A selenium-on-oxygen substitution in baddeleyite-type HfO$_{2}$ (O site surrounded by 3 Hf atoms averaging 2.08 Å away, m$_{tot}$(q = +4) = 0 μB, m$_{tot}$(q = +3) = 1 μB, q = +4 not in its ground-state configuration) was studied in HISS + one-dimensional multiphonon theory with HSE06 coupling (remark: it has rearranged away from the named sites; one charge is never the lowest (negative U); the host also self-traps holes; the repulsion is overstated; such values missed their lab check badly, and real capture can be far faster), where its direct multiphonon capture cross-section at 300 K (hole capture at charge +3) equals 1.1e-21 cm².